Relaxed structures from a DFT study of the step Cl* + H* → HCl(g) (at the two atoms of one dimer (Si-Cl and C-H)) on otherwise clean Si(001)-2×1

They can include metastable forms, forms that only their symmetry keeps from distorting, and reference structures, such as a clean host or a free molecule. Many lattices were held, and may come from another functional. Learned potentials proposed many of the starting structures, and made any amorphous part.

A slab (1 C, 1 Cl, 33 H and 111 Si atoms), relaxed in r2SCAN+rVV10 with the first 64 atoms held:
146
Lattice="15.3748 0 0 0 15.3748 0 0 0 21" pbc="T T F"
H 1.922 0.789 4.75
H 5.766 0.789 4.75
H 9.609 0.789 4.75
H 13.453 0.789 4.75
H 1.922 3.055 4.75
H 5.766 3.055 4.75
H 9.609 3.055 4.75
H 13.453 3.055 4.75
H 1.922 4.633 4.75
H 5.766 4.633 4.75
H 9.609 4.633 4.75
H 13.453 4.633 4.75
H 1.922 6.899 4.75
H 5.766 6.899 4.75
H 9.609 6.899 4.75
H 13.453 6.899 4.75
H 1.922 8.476 4.75
H 5.766 8.476 4.75
H 9.609 8.476 4.75
H 13.453 8.476 4.75
H 1.922 10.742 4.75
H 5.766 10.742 4.75
H 9.609 10.742 4.75
H 13.453 10.742 4.75
H 1.922 12.32 4.75
H 5.766 12.32 4.75
H 9.609 12.32 4.75
H 13.453 12.32 4.75
H 1.922 14.586 4.75
H 5.766 14.586 4.75
H 9.609 14.586 4.75
H 13.453 14.586 4.75
Si 1.922 1.922 5.718
Si 5.766 1.922 5.718
Si 9.609 1.922 5.718
Si 13.453 1.922 5.718
Si 1.922 5.766 5.718
Si 5.766 5.766 5.718
Si 9.609 5.766 5.718
Si 13.453 5.766 5.718
Si 1.922 9.609 5.718
Si 5.766 9.609 5.718
Si 9.609 9.609 5.718
Si 13.453 9.609 5.718
Si 1.922 13.453 5.718
Si 5.766 13.453 5.718
Si 9.609 13.453 5.718
Si 13.453 13.453 5.718
Si 0 1.922 7.077
Si 3.844 1.922 7.077
Si 7.687 1.922 7.077
Si 11.531 1.922 7.077
Si 0 5.766 7.077
Si 3.844 5.766 7.077
Si 7.687 5.766 7.077
Si 11.531 5.766 7.077
Si 0 9.609 7.077
Si 3.844 9.609 7.077
Si 7.687 9.609 7.077
Si 11.531 9.609 7.077
Si 0 13.453 7.077
Si 3.844 13.453 7.077
Si 7.687 13.453 7.077
Si 11.531 13.453 7.077
Si 3.867 0 8.439
Si 7.635 0 8.439
Si 11.547 0 8.437
Si 15.31 0 8.434
Si 3.907 3.845 8.435
Si 7.673 3.842 8.434
Si 11.597 3.843 8.431
Si 15.345 3.85 8.447
Si 3.851 7.687 8.433
Si 7.603 7.687 8.401
Si 11.56 7.687 8.414
Si 15.321 7.687 8.417
Si 3.907 11.53 8.435
Si 7.673 11.533 8.434
Si 11.596 11.532 8.431
Si 15.345 11.525 8.447
Si 9.565 7.687 9.609
Si 1.893 0 9.688
Si 9.589 0 9.708
Si 1.95 3.846 9.689
Si 9.643 3.825 9.686
Si 1.887 7.687 9.692
Si 1.95 11.529 9.689
Si 9.643 11.55 9.686
Si 5.749 0 9.9
Si 13.421 0 9.897
Si 5.8 3.845 9.896
Si 13.461 3.867 9.918
Si 5.735 7.687 9.874
Si 13.445 7.687 9.862
Si 5.8 11.529 9.896
Si 13.461 11.507 9.918
Si 9.625 5.78 10.925
Si 9.625 9.594 10.924
Si 1.926 1.923 11.012
Si 9.624 1.922 11.04
Si 1.918 5.765 11.019
Si 1.918 9.61 11.018
Si 1.926 13.452 11.013
Si 9.624 13.453 11.041
Si 5.778 1.925 11.312
Si 13.453 1.93 11.304
Si 5.766 5.783 11.293
Si 13.414 5.818 11.32
Si 5.765 9.591 11.293
Si 13.414 9.557 11.32
Si 5.778 13.449 11.312
Si 13.453 13.445 11.304
Si 0.111 1.817 12.546
Si 3.739 2.03 12.55
Si 7.842 5.818 12.477
Si 0.092 5.882 12.55
Si 11.32 5.981 12.505
Si 11.319 9.394 12.504
Si 0.092 9.492 12.55
Si 7.841 9.555 12.476
Si 0.111 13.556 12.546
Si 7.809 1.817 12.575
Si 11.441 2.077 12.577
Si 3.738 5.662 12.552
Si 3.738 9.714 12.552
Si 3.74 13.345 12.55
Si 11.441 13.299 12.577
Si 7.809 13.557 12.576
Si 2.856 0 13.283
Si 10.576 0 13.333
Si 8.733 3.837 13.283
Si 0.981 3.852 13.279
Si 2.856 7.688 13.289
C 10.8 7.687 13.333
Si 0.981 11.52 13.28
Si 8.732 11.536 13.283
Si 8.856 7.687 13.547
Si 10.937 4.024 13.901
Si 10.936 11.351 13.901
Si 0.631 -0.001 14.001
Si 8.344 0 14.008
Si 3.208 3.846 14.003
Si 0.635 7.687 14.008
Si 3.209 11.529 14.005
H 11.177 7.688 14.367
Cl 8.481 7.687 15.585

A slab (1 C, 1 Cl, 33 H and 111 Si atoms), relaxed in rev-vdW-DF2 with the first 64 atoms held:
146
Lattice="15.3748 0 0 0 15.3748 0 0 0 21" pbc="T T F"
H 1.922 0.789 4.75
H 5.766 0.789 4.75
H 9.609 0.789 4.75
H 13.453 0.789 4.75
H 1.922 3.055 4.75
H 5.766 3.055 4.75
H 9.609 3.055 4.75
H 13.453 3.055 4.75
H 1.922 4.633 4.75
H 5.766 4.633 4.75
H 9.609 4.633 4.75
H 13.453 4.633 4.75
H 1.922 6.899 4.75
H 5.766 6.899 4.75
H 9.609 6.899 4.75
H 13.453 6.899 4.75
H 1.922 8.476 4.75
H 5.766 8.476 4.75
H 9.609 8.476 4.75
H 13.453 8.476 4.75
H 1.922 10.742 4.75
H 5.766 10.742 4.75
H 9.609 10.742 4.75
H 13.453 10.742 4.75
H 1.922 12.32 4.75
H 5.766 12.32 4.75
H 9.609 12.32 4.75
H 13.453 12.32 4.75
H 1.922 14.586 4.75
H 5.766 14.586 4.75
H 9.609 14.586 4.75
H 13.453 14.586 4.75
Si 1.922 1.922 5.718
Si 5.766 1.922 5.718
Si 9.609 1.922 5.718
Si 13.453 1.922 5.718
Si 1.922 5.766 5.718
Si 5.766 5.766 5.718
Si 9.609 5.766 5.718
Si 13.453 5.766 5.718
Si 1.922 9.609 5.718
Si 5.766 9.609 5.718
Si 9.609 9.609 5.718
Si 13.453 9.609 5.718
Si 1.922 13.453 5.718
Si 5.766 13.453 5.718
Si 9.609 13.453 5.718
Si 13.453 13.453 5.718
Si 0 1.922 7.077
Si 3.844 1.922 7.077
Si 7.687 1.922 7.077
Si 11.531 1.922 7.077
Si 0 5.766 7.077
Si 3.844 5.766 7.077
Si 7.687 5.766 7.077
Si 11.531 5.766 7.077
Si 0 9.609 7.077
Si 3.844 9.609 7.077
Si 7.687 9.609 7.077
Si 11.531 9.609 7.077
Si 0 13.453 7.077
Si 3.844 13.453 7.077
Si 7.687 13.453 7.077
Si 11.531 13.453 7.077
Si 11.547 0 8.448
Si 15.311 0 8.447
Si 3.908 3.845 8.448
Si 7.673 3.842 8.446
Si 11.598 3.843 8.444
Si 3.85 7.687 8.444
Si 7.601 7.687 8.413
Si 11.56 7.687 8.426
Si 15.321 7.687 8.431
Si 3.907 11.53 8.448
Si 7.673 11.533 8.446
Si 11.597 11.532 8.444
Si 3.867 0 8.451
Si 7.635 0 8.452
Si 15.345 3.85 8.458
Si 15.345 11.524 8.458
Si 9.564 7.687 9.633
Si 1.895 0 9.713
Si 9.589 0 9.732
Si 1.948 3.846 9.714
Si 9.643 3.822 9.711
Si 1.887 7.687 9.719
Si 1.948 11.529 9.714
Si 9.643 11.553 9.711
Si 5.748 0 9.92
Si 13.42 0 9.916
Si 5.801 3.844 9.916
Si 13.463 3.869 9.939
Si 5.733 7.687 9.893
Si 13.444 7.687 9.882
Si 5.801 11.53 9.916
Si 13.462 11.505 9.939
Si 1.926 1.923 11.049
Si 9.626 5.779 10.959
Si 9.626 9.595 10.959
Si 1.927 13.452 11.049
Si 9.625 1.919 11.078
Si 1.917 5.765 11.057
Si 1.917 9.611 11.057
Si 9.624 13.455 11.079
Si 5.779 1.925 11.341
Si 13.455 1.93 11.33
Si 5.763 5.783 11.319
Si 13.413 5.818 11.35
Si 5.762 9.591 11.319
Si 5.779 13.45 11.34
Si 13.454 13.445 11.33
Si 13.413 9.556 11.351
Si 7.836 5.814 12.519
Si 7.835 9.56 12.518
Si 0.106 1.806 12.589
Si 7.806 1.803 12.622
Si 3.745 2.04 12.595
Si 11.448 2.086 12.62
Si 3.743 5.652 12.598
Si 0.086 5.891 12.596
Si 11.323 5.975 12.551
Si 11.322 9.4 12.551
Si 0.086 9.482 12.596
Si 3.742 9.724 12.597
Si 3.745 13.336 12.595
Si 11.448 13.29 12.621
Si 0.106 13.566 12.589
Si 7.804 13.571 12.623
Si 2.854 0 13.328
Si 8.744 3.829 13.331
Si 0.982 3.851 13.325
Si 2.854 7.688 13.336
Si 0.982 11.521 13.325
Si 8.742 11.544 13.33
Si 10.576 0.001 13.38
C 10.805 7.688 13.384
Si 8.853 7.687 13.591
Si 10.962 4.027 13.995
Si 10.961 11.348 13.994
Si 0.614 -0.001 14.091
Si 8.327 0 14.105
Si 3.224 3.845 14.094
Si 0.618 7.686 14.099
Si 3.225 11.53 14.095
H 11.185 7.688 14.427
Cl 8.465 7.687 15.649

A slab (1 C, 1 Cl, 33 H and 111 Si atoms), relaxed in PBEsol with the first 64 atoms held:
146
Lattice="15.3748 0 0 0 15.3748 0 0 0 21" pbc="T T F"
H 1.922 0.789 4.75
H 5.766 0.789 4.75
H 9.609 0.789 4.75
H 13.453 0.789 4.75
H 1.922 3.055 4.75
H 5.766 3.055 4.75
H 9.609 3.055 4.75
H 13.453 3.055 4.75
H 1.922 4.633 4.75
H 5.766 4.633 4.75
H 9.609 4.633 4.75
H 13.453 4.633 4.75
H 1.922 6.899 4.75
H 5.766 6.899 4.75
H 9.609 6.899 4.75
H 13.453 6.899 4.75
H 1.922 8.476 4.75
H 5.766 8.476 4.75
H 9.609 8.476 4.75
H 13.453 8.476 4.75
H 1.922 10.742 4.75
H 5.766 10.742 4.75
H 9.609 10.742 4.75
H 13.453 10.742 4.75
H 1.922 12.32 4.75
H 5.766 12.32 4.75
H 9.609 12.32 4.75
H 13.453 12.32 4.75
H 1.922 14.586 4.75
H 5.766 14.586 4.75
H 9.609 14.586 4.75
H 13.453 14.586 4.75
Si 1.922 1.922 5.718
Si 5.766 1.922 5.718
Si 9.609 1.922 5.718
Si 13.453 1.922 5.718
Si 1.922 5.766 5.718
Si 5.766 5.766 5.718
Si 9.609 5.766 5.718
Si 13.453 5.766 5.718
Si 1.922 9.609 5.718
Si 5.766 9.609 5.718
Si 9.609 9.609 5.718
Si 13.453 9.609 5.718
Si 1.922 13.453 5.718
Si 5.766 13.453 5.718
Si 9.609 13.453 5.718
Si 13.453 13.453 5.718
Si 0 1.922 7.077
Si 3.844 1.922 7.077
Si 7.687 1.922 7.077
Si 11.531 1.922 7.077
Si 0 5.766 7.077
Si 3.844 5.766 7.077
Si 7.687 5.766 7.077
Si 11.531 5.766 7.077
Si 0 9.609 7.077
Si 3.844 9.609 7.077
Si 7.687 9.609 7.077
Si 11.531 9.609 7.077
Si 0 13.453 7.077
Si 3.844 13.453 7.077
Si 7.687 13.453 7.077
Si 11.531 13.453 7.077
Si 3.866 0 8.438
Si 7.629 0 8.439
Si 11.547 0 8.435
Si 15.305 0 8.434
Si 3.913 3.845 8.435
Si 7.673 3.842 8.434
Si 11.602 3.843 8.432
Si 15.343 3.85 8.447
Si 3.849 7.687 8.432
Si 7.595 7.687 8.401
Si 11.561 7.687 8.413
Si 15.316 7.687 8.417
Si 3.913 11.53 8.435
Si 7.673 11.533 8.434
Si 11.602 11.532 8.432
Si 15.343 11.524 8.447
Si 9.563 7.687 9.606
Si 1.892 0 9.687
Si 9.586 0 9.705
Si 1.95 3.846 9.688
Si 9.646 3.821 9.686
Si 1.884 7.687 9.693
Si 1.95 11.529 9.688
Si 9.646 11.554 9.687
Si 5.744 -0.001 9.899
Si 13.417 0 9.896
Si 5.804 3.845 9.896
Si 13.464 3.869 9.921
Si 5.729 7.687 9.874
Si 13.442 7.687 9.862
Si 5.803 11.529 9.896
Si 13.463 11.505 9.921
Si 9.622 5.779 10.926
Si 9.623 9.595 10.925
Si 1.925 1.923 11.014
Si 9.625 1.918 11.043
Si 1.916 5.764 11.022
Si 1.917 9.611 11.021
Si 1.925 13.452 11.015
Si 9.624 13.457 11.045
Si 5.777 1.924 11.308
Si 13.454 1.928 11.299
Si 5.762 5.783 11.288
Si 13.409 5.819 11.319
Si 5.761 9.59 11.288
Si 13.409 9.555 11.32
Si 5.777 13.45 11.307
Si 13.454 13.446 11.299
Si 0.108 1.799 12.544
Si 3.742 2.047 12.548
Si 7.835 5.819 12.474
Si 0.086 5.898 12.547
Si 11.318 5.979 12.508
Si 11.318 9.396 12.507
Si 0.087 9.475 12.547
Si 7.834 9.554 12.473
Si 3.742 13.328 12.548
Si 0.107 13.572 12.544
Si 7.805 1.793 12.573
Si 11.445 2.093 12.572
Si 3.739 5.646 12.552
Si 3.739 9.731 12.551
Si 11.445 13.283 12.573
Si 7.804 13.58 12.574
Si 2.84 0 13.233
Si 8.757 3.823 13.224
Si 0.994 3.853 13.23
Si 2.839 7.688 13.244
Si 0.994 11.519 13.231
Si 8.755 11.55 13.224
Si 10.563 0 13.285
C 10.805 7.687 13.331
Si 8.865 7.687 13.538
Si 10.944 4.027 13.919
Si 10.943 11.348 13.917
Si 8.345 -0.001 14.039
Si 3.205 3.846 14.029
Si 0.633 7.686 14.033
Si 3.206 11.53 14.03
Si 0.631 15.373 14.027
H 11.175 7.688 14.379
Cl 8.487 7.687 15.583
